Computed values

Sr2TlInI6 (R3); DD-RSH-CAM; computed largest energy gap near the Fermi level: 4.767 eV; computed energy gap between occupied and unoccupied states: 4.767 eV